{"formula": "tellurium (Te)", "sg": "C2/m, #12", "xc": "r2SCAN+rVV10", "mean Bader atomic volume of tellurium [Å3]": 32.0}
{"formula": "NaBa4B3N6", "sg": "Im-3m", "xc": "DFT (r2SCAN)", "mean Bader atomic volume of sodium [Å3]": 8.4, "mean Bader atomic volume of barium [Å3]": 25.2, "mean Bader atomic volume of boron [Å3]": 4.0, "mean Bader atomic volume of nitrogen [Å3]": 21.1}
{"formula": "Y₂PoSe₂", "sg": "Immm, #71", "xc": "r2SCAN+rVV10", "mean Bader atomic volume of yttrium [Å3]": 15.8, "mean Bader atomic volume of polonium [Å3]": 55.1, "mean Bader atomic volume of selenium [Å3]": 38.0}
{"formula": "NiMnSe2", "sg": "P-3m1", "xc": "DFT (r2SCAN)", "mean Bader atomic volume of nickel [Å3]": 11.4, "mean Bader atomic volume of manganese [Å3]": 11.6, "mean Bader atomic volume of selenium [Å3]": 24.1}
{"formula": "AgRu₃O₁₂", "sg": "R3c, #161", "xc": "DFT (r2SCAN)", "mean Bader atomic volume of silver [Å3]": 16.4, "mean Bader atomic volume of ruthenium [Å3]": 11.7, "mean Bader atomic volume of oxygen [Å3]": 17.9}
{"formula": "Hf₄ZnC₂Bi", "sg": "P-6m2, #187", "xc": "DFT (r2SCAN)", "mean Bader atomic volume of hafnium [Å3]": 14.1, "mean Bader atomic volume of zinc [Å3]": 23.8, "mean Bader atomic volume of carbon [Å3]": 14.4, "mean Bader atomic volume of bismuth [Å3]": 28.5}
{"formula": "Al2(SeO4)3", "sg": "Pbcn", "xc": "DFT (r2SCAN)", "mean Bader atomic volume of aluminum [Å3]": 3.2, "mean Bader atomic volume of selenium [Å3]": 7.8, "mean Bader atomic volume of oxygen [Å3]": 15.3}
{"formula": "SrAu₂In₃", "sg": "C2/m, #12", "xc": "DFT (r2SCAN)", "mean Bader atomic volume of strontium [Å3]": 20.5, "mean Bader atomic volume of gold [Å3]": 29.6, "mean Bader atomic volume of indium [Å3]": 22.8}
{"formula": "Ba₂USe₂S₂", "sg": "I4/mmm, #139", "xc": "r2SCAN+rVV10", "mean Bader atomic volume of barium [Å3]": 29.6, "mean Bader atomic volume of uranium [Å3]": 18.7, "mean Bader atomic volume of selenium [Å3]": 44.5, "mean Bader atomic volume of sulfur [Å3]": 28.4}
{"formula": "Zr₅Te₈", "sg": "C2/m, #12", "xc": "r2SCAN+rVV10", "mean Bader atomic volume of zirconium [Å3]": 15.6, "mean Bader atomic volume of tellurium [Å3]": 37.5}
{"formula": "Tl₂CeBr₆", "sg": "R-3, #148", "xc": "r2SCAN+rVV10", "mean Bader atomic volume of thallium [Å3]": 33.0, "mean Bader atomic volume of cerium [Å3]": 18.5, "mean Bader atomic volume of bromine [Å3]": 37.1}
{"formula": "Ca₂Ag₃InAl₄", "sg": "P-4m2, #115", "xc": "DFT (r2SCAN)", "mean Bader atomic volume of calcium [Å3]": 15.0, "mean Bader atomic volume of silver [Å3]": 30.9, "mean Bader atomic volume of indium [Å3]": 28.1, "mean Bader atomic volume of aluminum [Å3]": 15.5}
{"formula": "La₄Ni₃Sn₈", "sg": "Pmm2, #25", "xc": "DFT (r2SCAN)", "mean Bader atomic volume of lanthanum [Å3]": 24.0, "mean Bader atomic volume of nickel [Å3]": 16.7, "mean Bader atomic volume of tin [Å3]": 28.4}
{"formula": "PbCuScS3", "sg": "Cmcm", "xc": "DFT (r2SCAN)", "mean Bader atomic volume of lead [Å3]": 22.8, "mean Bader atomic volume of copper [Å3]": 12.2, "mean Bader atomic volume of scandium [Å3]": 10.2, "mean Bader atomic volume of sulfur [Å3]": 24.9}
{"formula": "Ag₂PbHgCl₆", "sg": "R3, #146", "xc": "r2SCAN+rVV10", "mean Bader atomic volume of silver [Å3]": 19.6, "mean Bader atomic volume of lead [Å3]": 24.2, "mean Bader atomic volume of mercury [Å3]": 20.2, "mean Bader atomic volume of chlorine [Å3]": 28.6}
{"formula": "Sc₅Co₂Ni", "sg": "I4/mcm, #140", "xc": "DFT (r2SCAN)", "mean Bader atomic volume of scandium [Å3]": 13.0, "mean Bader atomic volume of cobalt [Å3]": 23.6, "mean Bader atomic volume of nickel [Å3]": 33.4}
{"formula": "RbCeRuH₆", "sg": "F-43m, #216", "xc": "DFT (r2SCAN)", "mean Bader atomic volume of rubidium [Å3]": 21.0, "mean Bader atomic volume of cerium [Å3]": 22.1, "mean Bader atomic volume of ruthenium [Å3]": 16.4, "mean Bader atomic volume of hydrogen [Å3]": 8.7}
{"formula": "CaNbAl₁₁", "sg": "C2/m, #12", "xc": "DFT (r2SCAN)", "mean Bader atomic volume of calcium [Å3]": 14.1, "mean Bader atomic volume of niobium [Å3]": 22.4, "mean Bader atomic volume of aluminum [Å3]": 17.6}
{"formula": "YAlF₆", "sg": "Fm-3m, #225", "xc": "DFT (r2SCAN)", "mean Bader atomic volume of yttrium [Å3]": 12.5, "mean Bader atomic volume of aluminum [Å3]": 3.0, "mean Bader atomic volume of fluorine [Å3]": 16.3}
{"formula": "Au₄Sb", "sg": "Imma, #74", "xc": "DFT (r2SCAN)", "mean Bader atomic volume of gold [Å3]": 19.2, "mean Bader atomic volume of antimony [Å3]": 20.1}
{"formula": "C₁₄H₁₆CuN₆S₂", "sg": "Cmc2₁, #36", "xc": "r2SCAN+rVV10", "mean Bader atomic volume of copper [Å3]": 10.4, "mean Bader atomic volume of carbon [Å3]": 10.5, "mean Bader atomic volume of nitrogen [Å3]": 14.5, "mean Bader atomic volume of hydrogen [Å3]": 6.2, "mean Bader atomic volume of sulfur [Å3]": 29.3}
{"formula": "ZrPt₇Si₂", "sg": "I4/mmm, #139", "xc": "DFT (r2SCAN)", "mean Bader atomic volume of zirconium [Å3]": 11.5, "mean Bader atomic volume of platinum [Å3]": 18.7, "mean Bader atomic volume of silicon [Å3]": 7.6}
{"formula": "Zr3S", "sg": "Cmcm", "xc": "DFT (r2SCAN)", "mean Bader atomic volume of zirconium [Å3]": 19.3, "mean Bader atomic volume of sulfur [Å3]": 20.4}
{"formula": "MoSi2-type Au2Al", "sg": "I4/mmm", "xc": "DFT (r2SCAN)", "mean Bader atomic volume of gold [Å3]": 21.3, "mean Bader atomic volume of aluminum [Å3]": 6.5}